Computed values

| crystal | symmetry | system | functional | remark | result |
|---|---|---|---|---|---|
| rocksalt PbSe | Fm-3m, No. 225 | Pb-site K (K(Pb)) | r²SCAN+rVV10 with HSE06 band edges | this method missed its lab check | most positive stable charge state 0.00 e; lowest value of q among the stable charge states -1 e |
| rhombohedral BaTiO3 | R3m | Zr on Ba's site | hybrid DFT (HSE06) | a further charge may be stable | most positive stable charge state 2 e; lowest value of q among the stable charge states 0.00 e |
| stibnite S3Sb2 | Pnma, No. 62 | Sb-site Ge (Ge(Sb)), 4c Wyckoff site, 5 S neighbors, mean distance 2.70 Å | DD-RSH-CAM | this method missed its lab check | most positive stable charge state 1 e; lowest value of q among the stable charge states -1 e |
| CuAu-ordered AlAs2Ga | - | Al-site Rh (Rh(Al)), chemically ordered alloy | hybrid DFT (HSE06) | a charge may not be stable | most positive stable charge state 2 e; lowest value of q among the stable charge states -2 e |
| cubic CdMg3Te4 | P-43m, No. 215 | interstitial P atom (P(i)), chemically ordered alloy | r²SCAN+rVV10 with HSE06 band edges | a lower state may be missing; the guest may have taken a host atom's site; a charge may not be stable | most positive stable charge state 3 e |
| Aurivillius-phase Bi2O9SrTa2 | Cmc2_1, No. 36 | Bi-site P (P(Bi)) | r²SCAN with HSE06 band edges | a further charge may be stable | most positive stable charge state 2 e; lowest value of q among the stable charge states 0.00 e |
| Ga7AlAs8 | F-43m | Hf on Al's site, an ordered alloy | DD-RSH-CAM | this method missed its lab check | most positive stable charge state 1 e; lowest value of q among the stable charge states 0.00 e |
| NH2 substituting for Te in freestanding monolayer 2H-MoTe2 | - | - | dielectric-dependent range-separated hybrid r²SCAN | - | maximum stable charge state 1 e; smallest stable q (signed) -1 e |
| paraguanajuatite (Bi2Se3) | - | Bi-site Li (Li(Bi)) | r²SCAN+rVV10 with HSE06 band edges | this method missed its lab check | most positive stable charge state 0.00 e; lowest value of q among the stable charge states -2 e |
| zinc-blende CdTe | F-43m | Sn on Cd's site | r²SCAN+rVV10 with HSE06 band edges | a further charge may be stable | most positive stable charge state 2 e; lowest value of q among the stable charge states 0.00 e |
| cubic AlAs4In3 | P-43m, No. 215 | In-site Bi (Bi(In)), chemically ordered alloy | DD-RSH-CAM | - | most positive stable charge state 2 e; lowest value of q among the stable charge states 0.00 e |
| monoclinic Al3N4Y | Cm, No. 8 | Y-site Be (Be(Y)), chemically ordered alloy | hybrid DFT (HSE06) | not checked against measurements | most positive stable charge state 1 e; lowest value of q among the stable charge states -1 e |
| InAlP2 | P-4m2 | Mn on In's site | DD-RSH-CAM | this method missed its lab check | most positive stable charge state 0.00 e; lowest value of q among the stable charge states -1 e |
| cubic O3Sc2 | - | interstitial Au atom (Au(i)) | r²SCAN with HSE06 band edges | a lower state may be missing; a charge may not be stable; the carriers may be the host's own | most positive stable charge state 5 e |
| cubic MgSe4Zn3 | P-43m, No. 215 | Se-site F (F(Se)), chemically ordered alloy | DD-RSH-CAM | this method missed its lab check | most positive stable charge state 1 e; lowest value of q among the stable charge states -1 e |
| orthorhombic O3PbZr | - | Pb-site Re (Re(Pb)), 4h lattice site, first shell of 8 O atoms, mean neighbour separation 2.73 Å | r²SCAN with HSE06 band edges | - | most positive stable charge state 5 e; lowest value of q among the stable charge states -3 e |